In2Ga3PAs4 [I-4m2] | DFT (PBEsol) (remark: without LO-TO splitting) | highest zone-center phonon frequency: 325 cm⁻¹
(10-10)-oriented NiAs-type AuSn surface, thickness t = 11.5 Å | DFT (PBE) | mean distance to the nearest neighbour: 2.842 Å | distance between the film's outermost nuclei: 9.745 Å | shortest distance between two atoms: 2.814 Å
SSeZr [C2/m], 2D sheet, 1L | r²SCAN+D3(BJ) | ionization potential: 6.26 eV
ScGaAl2O6 (scandium gallium aluminum oxide) [Pm] | DFT (PBEsol) | volume: 10.4 Å³ per atom
ordered SnS1.5Se0.5 [Pmc2_1] | HSE06@PBE | calculated band gap: 1.40 eV
CInZr2 MAX phase [P6_3/mmc], Al on the In site, 25% Al doping | DFT (PBEsol) | lattice constant a: 3.321 Å | lattice constant c: 14.82 Å | mean distance from the doped site to its 12 nearest neighbours: 3.180 Å | change in volume per atom: -1.313 %
Sb2SSeTe [P-1] | DFT (PBEsol) | lattice constant a: 4.050 Å | lattice constant b: 6.995 Å | lattice constant c: 10.23 Å
Ir-Co compound IrCo2 [P-3m1], neutral vacant Co site, Ir-rich case, periodic cell with 27 atoms | MACE-MPA-0 (machine-learned potential) (remark: not the ground state) | formation energy: 1.86 eV
(10-10)-oriented 2H-Ag surface, thickness t = 14.9 Å | r2SCAN meta-GGA | work function: 4.34 eV [expt.: Ag (Fm-3m): work function = 4.7 eV (clean surface)]
InVC2 (indium vanadium carbide) [R3m] | DFT (PBEsol) | hole mass (harmonic mean over directions): 0.800 m_e | shear modulus (Hill average): 46.75 GPa | Young's modulus (Hill average): 126.9 GPa | elastic constant C11: 231.8 GPa | elastic constant C12: 129.2 GPa
Al6AsP2Sb3 [Pmm2] | DFT (PBEsol) | density: 3.678 g/cm³ | mean distance to the nearest neighbour: 2.481 Å | lattice constant a: 4.136 Å | lattice constant b: 12.49 Å | lattice constant c: 5.802 Å | mean distance from As to its 4 nearest neighbours: 2.486 Å
NiSi2 (nickel silicide) [Fm-3m] | DFT (PBEsol) | density of states within about 0.4 eV of the Fermi level: 0.271 states/eV per atom